{"compound": "equilibrium [Sb(OH)6]⁻ + C3H4O4 ⇌ [Sb(C3H2O4)(OH)4]⁻ + 2 H2O in aqueous solution", "system": "ligand, in any protonation state: malonate", "method": "PBE0-D3(BJ)/SMD//B3LYP-D4 with 12 explicit outer waters", "remark": "not checked against measurements, and ωB97M-V/SMD's mean absolute error on binding constants is 2.5 log units", "log Keq at 25 °C": 5.4}
{"compound": "NH2NH/Ru(10-15) precovered with dmpd at a density of 1.2 nm⁻²", "system": "1.69 nm² cell, dmpd: 2,4-dimethylpentadienyl", "method": "rev-vdW-DF2", "remark": "this method missed its lab check on clean surfaces", "E_form using NH3 gas and H2 gas as references [eV]": 0.23}
{"compound": "adsorbate-free Al(111)", "system": "N atom (in C6H14N; bonded to 2 C, and to Al of the surface) of the adsorbed product of the step SiH3(NiPr2) → SiH3* + NiPr2*, at a coverage of 0.91/nm²", "method": "r2SCAN+rVV10", "remark": "the product may have lower forms", "internuclear distance of the nitrogen-carbon bond [Å]": 1.47, "length of the N-Al bond to the substrate [Å]": 1.84, "Δz above the uppermost heavy atom of the adsorbate-free surface [Å]": 2.6}
{"compound": "amorphous indium zinc oxide with an atomic In:Zn ratio of 1:1", "system": "In atom (with a share of the trapped electrons; neighbours O at 2.08, 2.18 and 2.22 Å; nearest metal Zn at 2.97 Å; 5.04 Å from the defect) at an O vacancy holding one H (charge -1; as H on metal; the missing O was bonded to 1 In and 2 Zn; nearest metals Zn at 1.7 Å, Zn at 1.9 Å, In at 2.1 Å, Zn at 3.3 Å and Zn at 3.5 Å)", "method": "r2SCAN", "remark": "not checked against measurements; a learned potential made the glass; it may ionize in a larger cell; metals trap two of the electrons, and in HSE06 such forms are almost never as stable as charge +1; without the cell's charged background, about 0.2 eV higher per unit of positive charge; with the core hole its sign may differ", "In 1s binding energy shift in the initial-state approximation, relative to the In mean in the pristine film [eV]": -0.05, "In 1s BE shift (initial state only, same atom, defective minus pristine) [eV]": -0.15}
{"compound": "sinoite (disilicon dinitride oxide)", "system": "Al(Si)-F(O), charge 0, atom: N with 2 Si at 1.69 Å and 1 Al at 1.79 Å, 1.8 Å from the defect", "method": "HSE06 ΔSCF on r2SCAN geometries", "remark": "such values missed their lab check", "N 1s core-level shift relative to the perfect crystal [eV]": -0.74}
{"compound": "hydroxyl-terminated α-Al2O3(0001) at a bridging OH coverage of 15.3 nm⁻²", "system": "Al atom (bonded to 3 O, and to O of the surface) of intact adsorbed Al(OMe)3, at a coverage of 0.73/nm²", "method": "r2SCAN ΔSCF on r2SCAN+rVV10 geometries", "remark": "its lab check passed, but had no case like this; its calibration, in a metal, may not carry over", "EB(Al 2p3/2) (adsorbate-free surface E_vac = 0, calibrated to one experimental line) [eV]": 78.34}
{"compound": "substitutional nitrogen impurity (N_O) in an amorphous oxide of Ga and Zn in the atomic ratio 2:1", "system": "O site originally coordinated by two Ga at 1.82 and 1.95 Å and one Zn at 1.98 Å", "method": "r2SCAN", "remark": "a learned potential made the glass; not checked against measurements, and a related check on crystals missed; the RPA puts such levels lower in energy; one site in one model", "transition level (+/-) below Ec [eV]": 0.61}
{"compound": "(0001) surface of β-Si3N4 covered with NH2 (6.0 nm⁻²) and NH (6.0 nm⁻²)", "system": "reaction N-H* + SiMe2(OMe)2 → N-SiMe2(OMe)* + MeOH (first ligand exchange), computational cell spanning 1.50 nm^2", "method": "HSE06-D3(BJ)//r2SCAN+rVV10 with a ωB97M-V cluster correction", "remark": "r2SCAN+rVV10 missed its lab check on barriers; a higher saddle may lie on the way", "activation energy from the adsorbed state [eV]": 1.27, "transition-state energy relative to the separated reactants [eV]": 0.68, "reverse activation barrier Ea,r with respect to the adsorbed products [eV]": 1.09, "overall barrier Eb (biggest climb from any state to a downstream state, up to and including desorption) [eV]": 1.27}
{"compound": "monoclinic zirconia", "system": "C(O)-Hf(Zr), charge +1, spin 1/2, on the O site with 3 Zr at a mean 2.09 Å, about C1 symmetry, nucleus: O with 3 Zr at 2.05 to 2.15 Å, 2.75 Å from the atom with the most spin", "method": "r2SCAN on HSE06 geometries", "remark": "the sign means little, as η is near 1", "CQ(¹⁷O) [MHz]": 0.35}
{"compound": "α-quartz SiO2(0001) (9.7 geminal silanols nm⁻²)", "system": "band of the antisymmetric Si-O stretch of O bonded to two Si (one mode per cell) at the reacting site after the step O-H* + SiMe3(NMe2) → O-SiMe3* + HNMe2, slab model with a cell area of 1.4 nm²", "method": "r2SCAN+rVV10", "remark": "the product may have lower forms", "average length of the stretching bonds [Å]": 1.641, "Cartesian IFC between the bonded atoms in the bond direction [eV/Å²]": 23.2}
{"compound": "reactant complex of the gas-phase ligand exchange Co(tmeda)Cl2 + SiH2Cl2 → CoH(tmeda)Cl + SiHCl3", "system": "quartet; tmeda: tetramethylethylenediamine", "method": "r2SCAN-D4//ωB97X-D3(BJ)", "remark": "not checked against measurements", "298 K enthalpy referenced to the isolated reactants [kJ/mol]": -19.0}
{"compound": "H-terminated Si(100)-(2×1) (one H per dimer atom)", "system": "band of the C-C stretch of CH3 bonded to C (the lower in wavenumber of 2 such; 2 modes per cell) at the reacting site after the step Si-H* + Ir(acac)3 → Si-Ir(acac)2* + Hacac, slab model with a cell area of 1.2 nm²", "method": "rev-vdW-DF2", "remark": "not checked against measurements; the product may have lower forms", "IR intensity per cell with the field normal to the surface [km/mol]": 0.4}
{"compound": "single Zn adatom at a close-packed step of Ta(110)", "method": "r2SCAN+rVV10", "remark": "this method missed its lab check on barriers; the slab's magnetism may be an artefact", "step-edge diffusion barrier (hopping along the step's foot) [eV]": 0.272}
{"compound": "interstitial B at the coincidence interface of Si-terminated CoSi2(111) with bcc Ta(110)", "system": "one solute atom per 1.22 nm², matched at 5:8 surface cells, rotated by 24.7°, Ta strained by 0.5% and -1.5%", "method": "RPBE", "remark": "not checked against measurements; an idealized interface, with no sites tried inside the Ta; it's nearly two separate defects in one place", "segregation energy from its most stable form, which pushes one Co off its site into an interstice, in bulk CoSi2 (negative if bound) (most stable site) [eV]": -0.93}
{"compound": "Si–Si scission by NH2O⁻(aq) at SiF2-Si in a Si(100) cluster model (edge site, H-terminated Si10 cage)", "system": "with 3 extra explicit water molecules and 1 M etchant, via an associative route", "method": "LC-ωPBE-D3(BJ)/SMD//B3LYP-D4", "remark": "this method missed its lab check", "relative Gibbs energy of the post-reaction complex (25 °C, separated reactants as zero) [kJ/mol]": -128.4}
{"compound": "In-doped 3C-SiC (F-43m) with 6.25% of the C sites substituted (3.0×10²¹ cm⁻³)", "system": "regularly spaced neutral dopants, constrained to the pristine r2SCAN cell, no SO coupling", "method": "LAK on r2SCAN geometries", "remark": "not checked against measurements", "total magnetic moment per dopant [μ_B]": 1, "spin magnetic moment at the In site [μ_B]": 0.31, "magnetic moment on the atoms neighboring In [μ_B]": 0.16}
{"compound": "O_i in amorphous InGaZnO4 with a low mass density of 5.53 g/cm³", "system": "site whose q = 0 relaxed structure is a peroxide, In–O distances 2.29 and 2.29 Å to one O and 2.12, 2.22 and 2.31 Å to its partner", "method": "HISS", "remark": "a learned potential made the glass; not checked against measurements, and a related check on crystals missed; a single hole may be bound too weakly; one site in one model; a lower form exists", "double acceptor level (-/2-) below Ec [eV]": 1.86, "double acceptor level (-/2-) above Ev [eV]": 1.43}
{"compound": "a Ge dangling bond (backed by three Ge) with P in place of the Ge near the interface of GeO2 on Ge(001)", "system": "0.8 Å into the Ge from interface 1", "method": "HSE06", "remark": "one site in one model", "net spin magnetic moment in charge state 0 [μ_B]": 0.00, "P–Ge bond length, the shortest bond of the P atom, in charge state 0 [Å]": 2.332, "Q(P) from IAO analysis, charge state 0 [e]": -0.16}
{"compound": "amorphous multicomponent oxide with In, Ga and Zn cations in a mole ratio of 2:3:1", "system": "In atom (with a share of the trapped electrons; neighbours O at 2.16, 2.21, 2.22, 2.30 and 2.38 Å; nearest metal Ga at 2.72 Å; 2.41 Å from the defect) at an O vacancy (charge 0; the missing O was bonded to 2 In and 1 Ga; nearest metals Ga at 1.5 Å, In at 2.4 Å, In at 2.5 Å, Zn at 2.9 Å and Ga at 2.9 Å)", "method": "r2SCAN", "remark": "such values missed their lab check, which had only other elements; a learned potential made the glass", "¹¹⁵In C_Q [MHz]": 242, "quadrupole asymmetry parameter η": 0.28}
{"compound": "Ir(CH2CHCH2)(CO)3* + O* → Ir(CH2CCH2)(CO)3* + OH* on Ir(111) predosed to 7.4 O per nm²", "system": "periodic surface cell of 1.61 square nanometres", "method": "harmonic transition-state theory on RPBE//rev-vdW-DF2", "remark": "a ligand is bound by another atom than usual; an adsorbed state may be short-lived; the barrier may be far too high, as the path may not begin at the reactant's lowest pose; may be too fast, as any rise to the separated fragments isn't counted", "log10 of the forward rate coefficient in s⁻¹ per surface site at 200 °C, for unit coverages of the reactants": -2.2, "log10 of the forward rate coefficient in s⁻¹ per surface site at 300 °C, for unit coverages of the reactants": 0.6, "log10 of the forward rate coefficient in s⁻¹ per surface site at 400 °C, for unit coverages of the reactants": 2.6}
{"compound": "diffusion of the Cu vacancy along the coincidence interface of Al-terminated θ-CuAl2(001) with N-terminated WC-type TaN(0001)", "system": "matched at 3:15 surface cells, rotated by 15°, TaN strained by 0.1% and -3.7%", "method": "r2SCAN", "remark": "this method missed its lab check; an idealized interface; may depend on the cell's width", "migration barrier along [010] [eV]": 1.02, "migration barrier along [-100] [eV]": 1.02, "minimum migration barrier over directions, relative to the bulk value [eV]": 0.18, "migration barrier in the easiest direction minus the bulk's, plus the segregation energy [eV]": -0.61}
{"compound": "the aqueous cleavage of the Si-O bond of SiF3-OSi(OH)3 (a cluster model of SiO2) by HF2⁻", "system": "no further explicit waters, etchant at 1 mol/L, associative path", "method": "PBE0-D3(BJ)/SMD//B3LYP-D4", "remark": "this method missed its lab check; with so few waters the barrier may be far off", "Gibbs free energy of activation ΔG‡ at 25 °C for the greatest climb from the reactants or any previously reached minimum [kJ/mol]": 60.5, "common logarithm of the transition-state theory (TST) rate per bond per second in 1 molar etchant at 25 °C": 2.2}
{"compound": "single Zr atom on free-standing graphene with a double vacancy in its 555-777 reconstruction", "method": "RPBE on r2SCAN+rVV10 geometries", "remark": "not checked against measurements; a trap on the path costs more to leave; assumes that the spin changes freely", "barrier to cross the sheet from its landing position [eV]": 4.09}
{"compound": "zinc-blende GaAs", "space_group": "F-43m", "system": "As on Ga's site next to Te on As's site, charge 0, spin 1/2, about C3v symmetry, nucleus: As with 4 Ga at 2.45 to 2.46 Å, 6.15 Å from the atom with the most spin, mean of 6 alike", "method": "HSE06", "remark": "the isotropic part lacks core polarization; in a test radical the isotropic part was over 25% off the all-electron value", "A_iso(⁷⁵As) [MHz]": 44.2, "⁷⁵As anisotropic HFCC (A∥ − A_iso)/2 [MHz]": 1.18}
{"compound": "diamond-cubic Ge", "space_group": "Fd-3m", "system": "Cu on Ge's site, at the measured lattice, charge -2, spin 1/2, about Cs symmetry, nucleus: Ge with 4 Ge at 2.45 to 2.46 Å, 2.46 Å from the atom with the most spin, mean of 2 alike", "method": "PBEsol on HSE06 geometries", "remark": "probably depends on the cell's size; sensitive to the k-mesh; the isotropic part lacks core polarization", "⁷³Ge Fermi contact hyperfine interaction [MHz]": -5.75, "b(⁷³Ge) (hyperfine tensor with A∥ = a + 2b) [MHz]": -1.30}
{"compound": "bare Ni(111) substrate", "system": "ordered monolayer of the phosphonic acid C18H39O3P (R-PO(OH)2 → RPO3H* + ½ H2, R = octadecyl), molecular coverage 4.81 nm⁻², 1 per periodic cell", "method": "optB88-vdW on rev-vdW-DF2 geometries", "remark": "not checked against measurements; uncertain by about 0.2 μB", "adsorption-induced change in the spin magnetic moment of the ferromagnetic slab [μB per molecule]": 0.2}
{"compound": "SiO2 on Si(001) under 1.5% biaxial tension", "system": "Si atom (bonded to 3 Si at 2.41 to 2.52 Å; 1.8 Å from the defect's centre; 8.4 Å into the Si from the interface) at a Si vacancy (charge -1; spin moment 1 μB; 7.6 Å into the Si from the interface) in a stack", "method": "HSE06 ΔSCF", "remark": "atoms' shifts narrowly missed their lab check; one small model of the interface; the mean of any spin-split line; includes a move of the unpaired electrons, which photoemission may not show; the frozen core made Si's shifts 12% too large in test molecules", "Si 2p binding energy minus its mean over interior atoms of the silicon without the defect [eV]": 0.13}
{"compound": "amorphous In-Ga oxide (In:Ga = 1:1)", "system": "O atom (of those within 4 Å) whose 1s level changes most at an O vacancy holding one H (charge -1; with two electrons trapped on metals)", "method": "LAK ΔSCF on r2SCAN geometries", "remark": "not checked against measurements; a learned potential made the glass; without the cell's charged background, about 0.2 eV higher per unit of positive charge; some sites may ionize in a larger cell; some sites aren't minima in HSE06; some sites include a lasting rearrangement of the glass; most sites are probably less stable than at charge +1", "site-averaged oxygen 1s core-electron binding energy shift (ΔCEBE) for the 8 sites bonded to 1 indium and 2 gallium atoms, relative to the oxygen mean in the defect-free film [eV]": -0.38}
{"compound": "diamond (carbon)", "system": "Si(C)-Vac(C), charge 0, spin 1, about D3d symmetry, nucleus: C with 4 C at 1.53 to 1.55 Å, 2.46 Å from the atom with the most spin, mean of 12 alike", "method": "PBEsol on HSE06 geometries", "A_iso(¹³C) [MHz]": 3.17, "dipolar ¹³C hyperfine coupling constant T (A∥ = a_iso + 2T) [MHz]": 1.30, "net spin within the atom's Voronoi cell [electrons]": 0.018}
{"compound": "reaction Ti(CH3CH(CH3)O)4* → Ti(CH3CH(CH3)O)3* + CH3CH(CH3)O* on Si-terminated C54-TiSi2(111) precovered with 7.7 Cl per nm²", "system": "periodic surface cell of 1.82 square nanometres", "method": "rev-vdW-DF2", "remark": "the surface itself rearranges; the layer rearranges into a higher form than its reference, and a lower one may exist; may include a further rebuilding of the surface", "transition-state Ti–O bond length for the bond being broken [Å]": 2.58, "modulus of the imaginary harmonic frequency of the transition structure on a rigid slab [1/cm]": 58, "Bader charge on the adsorbate in the transition state (net) [e]": -0.51, "zero-point vibrational energy correction to the forward reaction barrier [eV]": 0.09}
{"compound": "amorphous In-Ga oxide (In:Ga = 3:1)", "system": "Ga atom (bonded to 4 O; 3.25 Å from the defect) at interstitial H (charge -1; as H on metal; nearest metals Ga at 1.7 Å, In at 2.3 Å, Ga at 2.9 Å, Ga at 3.2 Å and In at 3.3 Å)", "method": "r2SCAN", "remark": "not checked against measurements; a learned potential made the glass; usually not the lowest form at this charge; without the cell's charged background, about 0.2 eV higher per unit of positive charge; with the core hole its sign may differ", "Ga 1s binding energy shift in the initial-state approximation, relative to the Ga mean in the pristine film [eV]": -0.03, "Ga 1s BE shift (initial state only, same atom, defective minus pristine) [eV]": 0.01}
{"compound": "amorphous multicomponent oxide with In, Ga and Zn cations in a mole ratio of 1:4:1", "system": "O atom (bonded to 1 In, 1 Ga and 1 Zn; 2.77 Å from the defect) at interstitial H (charge +1; as a hydroxyl; nearest metals Ga at 2.3 Å, Zn at 2.3 Å, Ga at 2.4 Å, Ga at 2.5 Å and In at 2.8 Å)", "method": "LAK on r2SCAN geometries", "remark": "such values missed their lab check; a learned potential made the glass", "¹⁷O C_Q [MHz]": 5.12}